First-principles data

In5PAs2Sb2 in R3m | DFT (PBE) | K_0: 44 GPa
RhRu3 in Cmcm | PET-OMAD-S (machine-learned potential) | K_0: 317 GPa
zinc-blende gallium nitride | optB88-vdW | K_0: 161 GPa [measured: GaN (P63mc): bulk modulus 204 GPa (300 K)]
InBi2SbS2Te4 in Pm | SevenNet-l3i5+D3(BJ) (machine-learned potential) | K_0: 35 GPa
A15 BiNb3 | DFT (PBE) | K_0: 158 GPa
Nb2TaCN2 in Immm | PET-OMAD-S (machine-learned potential) | K_0: 292 GPa
VTiHf2Si8 in Cm | PET-MAD-S 1.6 (machine-learned potential) | K_0: 136 GPa
NiPdCoFe in Pmmm | PET-OMat-S (machine-learned potential) | K_0: 180 GPa
TiNbSi4 in Amm2 | PET-MAD-S 1.6 (machine-learned potential) | K_0: 140 GPa
ordered Ta0.75Nb0.25C in Pm-3m | PET-MAD-S 1.6 (machine-learned potential) | K_0: 252 GPa
Ge3Hf3N8 in C2 | PET-MAD-S 1.6+D3(BJ) (machine-learned potential) | K_0: 154 GPa
wurtzite cadmium sulphide in P63mc | DFT (PBEsol) | K_0: 61 GPa [measured: bulk modulus 62.6 GPa (wurtzite)]